cubic Yb4As3 by DFT-r2SCAN → n(Yb 5d) per atom summed over filled states 1.7, n(Yb 4f) per atom summed over filled states 13.7, centroid of the occupied Yb 4f PDOS (EF = 0) -0.48 eV, n(As 4s) per atom summed over filled states 1.3, centroid of the occupied As 4s PDOS (EF = 0) -10.69 eV, n(As 4p) per atom summed over filled states 3.8
Sr8Cu8O17 (C2/m, no. 12) by DFT-r2SCAN → n(Cu 3d) per atom summed over filled states 9.2, centroid of the occupied Cu 3d PDOS (EF = 0) -2.90 eV, n(O 2p) per atom summed over filled states 5.2, centroid of the occupied O 2p PDOS (EF = 0) -2.86 eV